Calculated properties

crystal & symmetry & system & theory & computed E$_g$ (direct) [eV] \\
\hline
MoSeS & P$\bar{3}$m1 & +1.6% isotropic strain within the (0001) plane & HSE06@PBE & 0.977 \\